Computed values

When an O atom (bonded to 1 In and 2 Ga; 3.10 Å from the defect) at an O vacancy holding one H (charge +1; as H on metal; the missing O was bonded to 3 Ga; nearest metals Ga at 1.8 Å, Ga at 2.2 Å, Ga at 2.3 Å, Ga at 2.8 Å and Ga at 3.4 Å) in amorphous ternary oxide containing indium and gallium in a mole ratio of 1 to 5 is calculated with r2SCAN (remark: such values missed their lab check; a learned potential made the glass), the ¹⁷O NMR quadrupolar coupling parameter C_Q is 5.32 MHz and the electric field gradient asymmetry parameter is 0.28.

When an O atom (bonded to 1 In, 1 Ga and 2 Zn; 3.34 Å from the defect) at an O vacancy (charge +2; the missing O was bonded to 2 In and 1 Ga; nearest metals Ga at 2.4 Å, In at 2.5 Å, In at 2.5 Å, Ga at 3.0 Å and Zn at 3.1 Å) in amorphous InGaZnO4 is calculated with r2SCAN (remark: such values missed their lab check; a learned potential made the glass), the ¹⁷O NMR quadrupolar coupling parameter C_Q is -1.96 MHz and the electric field gradient asymmetry parameter is 0.28.

We ran LAK on r2SCAN geometries on an O atom (bonded to 3 Ga; 3.47 Å from the defect) at interstitial H (charge -1; as a hydroxyl; nearest metals Ga at 2.7 Å, In at 2.7 Å, In at 2.8 Å, In at 2.9 Å and In at 3.1 Å) in amorphous In-Ga-Zn oxide (In:Ga:Zn = 2:2:1) (remark: such values missed their lab check; a learned potential made the glass; metals trap two of the electrons, and in HSE06 such forms are almost never as stable as charge +1) and found that its ¹⁷O NMR quadrupolar coupling parameter C_Q is 3.36 MHz.

We ran HSE06 on r2SCAN geometries on an O atom (bonded to 3 Ga; 2.00 Å from the defect) at interstitial H (charge +1; as a hydroxyl; nearest metals In at 2.6 Å, Ga at 2.6 Å, In at 2.7 Å, Ga at 2.8 Å and In at 2.8 Å) in amorphous indium gallium zinc oxide with an atomic ratio of In:Ga:Zn = 2:1:1 (remark: such values missed their lab check; a learned potential made the glass; the sign means little, as η is near 1) and found that its ¹⁷O NMR quadrupolar coupling parameter C_Q is 4.22 MHz.

We ran r2SCAN on an O atom (bonded to 1 In and 3 Ga; to 3 Ga without the defect; 2.65 Å from the defect) at an O vacancy (charge 0; the missing O was bonded to 2 In and 1 Ga; nearest metals In at 1.6 Å, Ga at 1.9 Å, In at 2.0 Å, Ga at 3.2 Å and Ga at 3.2 Å) in amorphous indium gallium zinc oxide with an atomic ratio of In:Ga:Zn = 1:3:2 (remark: such values missed their lab check; a learned potential made the glass) and found that its ¹⁷O NMR quadrupolar coupling parameter C_Q is 3.92 MHz and its electric field gradient asymmetry parameter is 0.50.

We ran HSE06 on r2SCAN geometries on an O atom (bonded to 2 In and 1 Ga; to 2 In and 2 Ga without the defect; 3.35 Å from the defect) at an O vacancy (charge 0; the missing O was bonded to 2 In and 1 Zn; nearest metals In at 2.0 Å, Zn at 2.1 Å, In at 2.6 Å, In at 2.7 Å and Ga at 3.4 Å) in amorphous indium gallium zinc oxide with an atomic ratio of In:Ga:Zn = 3:1:1 (remark: such values missed their lab check; a learned potential made the glass; it may ionize in a larger cell) and found that its ¹⁷O NMR quadrupolar coupling parameter C_Q is 4.64 MHz.

When an O atom (bonded to 1 In and 3 Zn; 2.59 Å from the defect) at an O vacancy holding one H (charge -1; as H on metal; the missing O was bonded to 1 In and 3 Zn; nearest metals Zn at 1.5 Å, Zn at 1.7 Å, Zn at 1.8 Å, Zn at 2.6 Å and Zn at 2.9 Å) in amorphous In-Zn oxide (In:Zn = 1:3) is calculated with LAK on r2SCAN geometries (remark: such values missed their lab check; a learned potential made the glass; metals trap two of the electrons, and in HSE06 such forms are almost never as stable as charge +1), the ¹⁷O NMR quadrupolar coupling parameter C_Q is -2.19 MHz.

We ran LAK on r2SCAN geometries on an O atom (bonded to 1 In, 1 Ga and 1 Zn; 3.33 Å from the defect) at interstitial H (charge -1; as H on metal; nearest metals Zn at 1.7 Å, In at 2.0 Å, Ga at 2.9 Å, Zn at 2.9 Å and Zn at 3.2 Å) in amorphous indium gallium zinc oxide with an atomic ratio of In:Ga:Zn = 3:1:2 (remark: such values missed their lab check; a learned potential made the glass; usually not the lowest form at this charge) and found that its ¹⁷O NMR quadrupolar coupling parameter C_Q is 4.98 MHz.

When an O atom (bonded to 4 In; 3.66 Å from the defect) at an O vacancy (charge 0; the missing O was bonded to 2 In, 1 Ga and 1 Zn; nearest metals Zn at 1.5 Å, In at 1.9 Å, Ga at 2.5 Å, In at 2.6 Å and Zn at 3.1 Å) in amorphous indium gallium zinc oxide with an atomic ratio of In:Ga:Zn = 2:1:2 is calculated with r2SCAN (remark: such values missed their lab check; a learned potential made the glass), the ¹⁷O NMR quadrupolar coupling parameter C_Q is 1.79 MHz and the electric field gradient asymmetry parameter is 0.41.

We ran LAK on r2SCAN geometries on an O atom (of a hydroxyl; neighbours Zn at 1.97 Å (which has 5 O), Zn at 2.03 Å (5 O), Zn at 2.10 Å (5 O); H at 0.969 Å; 0.97 Å from the defect) at interstitial H (charge +1; as a hydroxyl; nearest metals Zn at 2.4 Å, Zn at 2.5 Å, Zn at 2.6 Å, Zn at 2.6 Å and Zn at 2.7 Å) in amorphous ternary oxide containing indium and zinc in a mole ratio of 1 to 5 (remark: such values missed their lab check; a learned potential made the glass; includes a lasting rearrangement of the glass) and found that its ¹⁷O NMR quadrupolar coupling parameter C_Q is -6.97 MHz and its electric field gradient asymmetry parameter is 0.10.

We ran HSE06 on r2SCAN geometries on an O atom (bonded to 2 Ga and 2 Zn; 3.61 Å from the defect) at interstitial H (charge -1; as H on metal; nearest metals Ga at 1.7 Å, Zn at 1.7 Å, Ga at 2.5 Å, Zn at 2.7 Å and Ga at 3.0 Å) in amorphous In-Ga-Zn oxide (In:Ga:Zn = 1:2:1) (remark: such values missed their lab check; a learned potential made the glass; usually not the lowest form at this charge; includes a lasting rearrangement of the glass; the sign means little, as η is near 1) and found that its ¹⁷O NMR quadrupolar coupling parameter C_Q is 3.93 MHz.